Calculations on an O atom (bonded to 3 In and 1 Ga; 3.21 Å from the defect) at interstitial H (charge -1; as H on metal; nearest metals Zn at 1.7 Å, In at 1.9 Å, Zn at 2.6 Å, Zn at 3.4 Å and Ga at 3.4 Å) in amorphous-phase InGaZnO₄ with r2SCAN meta-GGA (remark: such values missed their lab check; a learned potential made the glass; usually not the lowest form at this charge) yield a NQCC C_Q for ¹⁷O of -1.43 MHz and a ηQ of 0.82.